First-principles data

crystal	symmetry	theory	bulk elastic modulus [GPa]
hexagonal Hf-Ni-Pd-Al compound Hf₃NiPd₂Al₃	P6̄2m	r2SCAN	156